{"compound": "Ag2Cu(SO4)F2", "space_group": "Cm, no. 8", "method": "r²SCAN", "remark": "the magnetic order is undecided", "magnetization M [μ_B/atom]": 0.10}